Simulation summary

With TASK on r2SCAN geometries, we obtain for P63mc InN containing 2.0×10²¹ cm⁻³ of Si_In substitutional defects (6.25% of In sites) (periodic neutral impurities, r2SCAN lattice of the undoped host, spin-orbit coupling neglected) (remark: not checked against measurements) a relative band velocity at EF (doped/undoped, with the dopant-array band-folding correction) of 0.92, a Fermi-surface spectral weight of the unfolded band of 81 %, a Si-derived fraction of the band at the Fermi level EF of 2.7 % and a Fermi-surface band character from the original atom on the dopant site, before substitution of 2.4 %.